{"compound": "wurtzite ZnO", "space_group": "P63mc", "system": "P substituting for O", "method": "r²SCAN", "Q_Bader(P), q = +5 [e]": 3.88, "Q_Bader(P), q = +3 [e]": 2.52}
{"compound": "monoclinic B4C", "space_group": "Cm", "system": "interstitial P", "method": "r²SCAN", "Q_Bader(P), q = +1 [e]": -1.01}